{"compound": "YO₂", "space_group": "C2/m", "method": "HSE06", "remark": "doubtful: it includes the strain energy of another functional's geometry", "heat of formation [eV per atom]": -3.15}
{"compound": "VMn", "space_group": "Imma", "method": "PBEsol", "heat of formation [eV per atom]": -0.24}
{"compound": "SrPb₂Te₃", "space_group": "P3̄m1", "method": "SCAN+rVV10", "heat of formation [eV per atom]": -0.88}
{"compound": "Ag₃NbO₄", "space_group": "I4̄2m", "method": "r2SCAN+rVV10", "heat of formation [eV per atom]": -1.27}